| Formula | System | Method | eQV_zz/h (⁶⁷Zn) [MHz] | Spin-up minus spin-down electron count in the atom's Voronoi cell [electrons] |
|---|---|---|---|---|
| zincite (ZnO) | lithium at an interstitial site adjacent to a silver substitutional on zinc, charge +1, spin 1/2, about Cs symmetry, nucleus: Zn with 4 O at 1.95 to 1.99 Å, 2.97 Å from the atom with the most spin, mean of 2 alike | PBEsol on HSE06 geometries | -7.00 | 0.011 |